Task: estimate the r2SCAN with HSE06 band edges result for a Sm interstitial in CsSmC2O6 (space group C2/c) (remark: further charges may be stable).
Answer: emission width at 300 K (hole capture at charge +1) 0.91 eV

Q: What does HSE06 hybrid DFT give for As on Mg's site in Mg2AsN3 (space group Cmc21) (remark: further charges may be stable)?
A: The transition level above valence band (+3/+1) is 1.26 eV, the transition level below conduction band (+3/+1) is 2.84 eV, the transition level above valence band (+1/-1) is 3.14 eV and the transition level below conduction band (+1/-1) is 0.96 eV.